DFT results

With HSE06 + a hydrogenic model with r2SCAN's band mass, we obtain for P incorporated on the C sublattice in 3C-SiC (space group F-43m, #216) (remark: this method missed its lab check) an ε(0/1+) − Ev of 2.19 eV and an Ec − ε(0/1+) of 0.04 eV. As measured, SiC (4H, P63mc) has a defect level below the conduction band of 60 meV (for P, donor, hexagonal site). As measured, SiC (6H, P63mc) has a defect level below the conduction band of 0.0735 eV (for P, donor, one of three levels).